Compound & Symmetry & Method & Result \\
\hline
tetragonal RaMn$_{2}$Sb$_{2}$ & I4/mmm & r²SCAN+rVV10 & electron eff. mass (ab plane) 0.40 m_0; electron effective mass along [001] 0.58 m_0 \\
trigonal CaMg$_{2}$BiP & P3m1 & r²SCAN+rVV10 & m* of holes parallel to the (001) plane 0.35 m_0; effective hole mass along the crystallographic c axis 1.3 m_0 \\